Compound  Space group  Method  Mean distance from the Nb site to its 8 nearest neighbours [Å]
Nb1 W2  #12  r²SCAN  2.788